Computed values

| Compound | Symmetry | System | Method | Remark | Result |
|---|---|---|---|---|---|
| orthorhombic PbZrO3 | Amm2 | -1.6% uniaxial strain along [100] | PET-OMAD-S+D3(BJ) (machine-learned potential) | - | strain energy 2.328 meV atom⁻¹; uniaxial stress (tension positive) -3.291 GPa |
| orthorhombic YHf2Zr | Pmm2 | +3.6% uniaxial strain along [001], other dimensions held | PET-MAD-S 1.6 (machine-learned potential) | - | strain energy 12.09 meV atom⁻¹; uniaxial stress (tension positive) 4.165 GPa |
| orthorhombic Ag2NiGeO4 | Pmm2 | -2% biaxial strain in the (001) plane | PET-OMat-S (machine-learned potential) | doubtful: it relaxed to a cell whose proportions differ from the given one's by over 8% | strain energy 6.850 meV atom⁻¹; average in-plane stress (tensile positive) -4.662 GPa |
| Sr2GaNbO6 | P4/mmm | +3.6% shear strain between [100] and [001] | PW91 | - | strain energy 4.411 meV atom⁻¹; stress in shear 3.017 GPa |